PBEsol run on HfO2: polar orthorhombic HfO2 with 1 C and 3 Si added, and 3 Hf removed, structure fd364c finished: energy from the start = -0.19 eV
PBEsol run on Si: the Si(001) surface with 3 Cl added and 2 Si removed, structure bf96d3 finished: energy from the start = -0.28 eV